Computed values

With r²SCAN+rVV10, we obtain for P21/m ZrS3(001) on I41/amd HfSiO4(101) an interface separation energy of 0.49 J m⁻², a shortest interatomic distance across the interface of 2.88 Å and a potential step due to the interface dipole of -0.45 eV.